Computed values

Calculations on monoclinic Mg2Cd3HgTe6 (Cm) with DFT (PBE) yield an average volume per atom of 35.7 Å³/atom.
With PET-OMAD-S (machine-learned potential), we obtain for trigonal TaNb4CN4 (P3m1) an elastic stiffness constant C44 of 164.5 GPa.
Calculations on trigonal EuZn2CSe (P3m1) (-1% biaxial strain in the (0001) plane) with MACE-MPA-0 (machine-learned potential) yield an E_strain of 1.377 meV/atom and a mean in-plane stress (negative in compression) of -1.253 GPa.
With SevenNet-0 (machine-learned potential), we obtain for monoclinic ordered Hf0.4Ti0.6N (C2/m) (-2.4% biaxial strain in the (001) plane) an average volume per atom of 10.3 Å³/atom.